Calculated properties

## O vacancy near the SiO2/Al0.25Ga0.75N interface, polar faces of Al0.25Ga0.75N, 1.0 Å inside a-SiO2, from interface 1, the metal face (0001) of Al0.25Ga0.75N against SiO2, site with 1 Al + 1 Si neighbours
HISS results
remark: one site in one model; a metastable level in HSE06; includes a wider rearrangement of the stack; the same calculation in HSE06 missed its lab check
ε(+2/+1) − E_VBM, Al0.25Ga0.75N: 3.12 eV

## interstitial H near the Al2O3/Al0.25Ga0.75N(0001) interface, 5.0 Å into the Al0.25Ga0.75N from interface 2, the N face, (000-1), of Al0.25Ga0.75N against Al2O3, bonded to 1 N at charge +1, bonded to 2 Al + 1 Ga at charge -1
HISS results
remark: one site in one model; a metastable level in HSE06; the same calculation in HSE06 missed its lab check
ε(0/-1) − E_VBM, Al0.25Ga0.75N: 2.28 eV

## Ga-on-Si substitution near the Si3N4/polar Al0.25Ga0.75N interfaces, a-Si3N4, 5.6 Å from interface 1 on metal-polar Al0.25Ga0.75N(0001), site with 4 N neighbours
HSE06 results
remark: one site in one model; this method missed its lab check
ε(0/-1) − E_VBM, Al0.25Ga0.75N: 1.63 eV
conduction band minimum of Al0.25Ga0.75N minus the (0/-1) charge transition level: 2.09 eV
(0/-1) charge transition level above the a-Si3N4 VBM: 1.11 eV
conduction band minimum of amorphous Si3N4 minus the (0/-1) charge transition level: 3.33 eV